Calculated properties

A F_O-N_O pair in bixbyite In2O3 (lowest-energy configuration for each charge state) was studied in r2SCAN meta-GGA (remark: not checked against measurements), where its V_rel (q = 0) equals 4.0 Å³, its minimum dE_f/dε over defect orientations for biaxial tensile strain in the (001) plane, charge state 0 equals -52 meV/%, its largest (most positive or least negative) strain derivative of the formation energy among defect orientations, (001) biaxial tension, q = 0 equals -35 meV/%, its dE_f/dε for uniaxial stress ∥ [110] (ε > 0 in tension, q = 0, min. over orientations) equals -22 meV/% and its strain sensitivity of the defect formation energy under [110] uniaxial tensile stress, signed maximum over orientations (q = 0) equals -2 meV/%.